DFT results

We ran HSE06-D3(BJ)//r2SCAN+rVV10 on the reaction O-Hf(NEtMe)3* + AcOH → O-Hf(NEtMe)2(OAc)* + HNEtMe (co-reactant's ligand exchange; following O-H* + Hf(NEtMe)4 → O-Hf(NEtMe)3* + HNEtMe; the grafted Hf is bonded to one O and one OH of the surface) on α-cristobalite SiO2(101) surface with a single-silanol density of 4.9 nm⁻² (lateral cell area of 1.63 nm²) (remark: not checked against measurements) and found that its E_ads before reaction (negative = bound) is -0.98 eV and its ΔE_rxn from the separated reactants to the separated products, at the most favourable site found is -1.19 eV.